{"formula": "Ge5Si3", "sg": "P3m1", "xc": "GFN1-xTB (tight binding)", "remark": "doubtful: the gap is so narrow that the bands may be crossed or inverted", "calculated band gap [eV]": 0.03}
{"formula": "GdYO3", "sg": "P3m1", "case": "on the lattice of LaYO3", "xc": "HSE06", "remark": "doubtful: the step to a band edge, which was taken from another method's bands, may not hold here", "calculated band gap [eV]": 5.21}
{"formula": "diamond (C)", "case": "+1.2% biaxial strain in the (001) plane", "measured": "unstrained C (diamond, Fd-3m): band gap = 5.4 eV (300 K)", "xc": "PBEsol0", "calculated band gap [eV]": 5.53}
{"formula": "HfCl4", "sg": "P2/c", "xc": "HSE06@PBE", "calculated band gap [eV]": 5.45}
{"formula": "Mg3Zn2O5", "sg": "R-3m", "case": "at 8 GPa", "xc": "revPBE", "calculated band gap [eV]": 2.68}
{"formula": "Na2CO3", "sg": "P63/mmc", "xc": "HSE06@PBE", "calculated band gap [eV]": 5.18}
{"formula": "Nb6GaPb", "sg": "Pm-3", "xc": "PBE", "calculated band gap [eV]": 0.00}
{"formula": "WNb2C3", "sg": "P-3m1", "case": "+2% biaxial strain in the (0001) plane, other dimensions held", "xc": "r²SCAN", "calculated band gap [eV]": 0.00}